DFT results

According to DFT (r2SCAN), an O vacancy holding one H (charge 0; as H on metal; the missing O was bonded to 1 Ga and 2 Zn; nearest metals Ga at 1.7 Å, Zn at 2.1 Å, In at 2.6 Å, Zn at 3.0 Å and Zn at 3.4 Å) in glassy InGaZnO$_{4}$ (remark: not checked against measurements; a learned potential made the glass; this form is never the stable one in HSE06) has an rms EPR linewidth ΔB$_{rms}$ (whole pattern, In, Ga and H hyperfine structure) of 789.6 mT, a standard deviation σ of the entire In, Ga and H hyperfine pattern in ESR after removing the nucleus with the largest contribution of 16.5 mT and a spin participation ratio (as a fraction of a cell of about 170 atoms) of 0.026.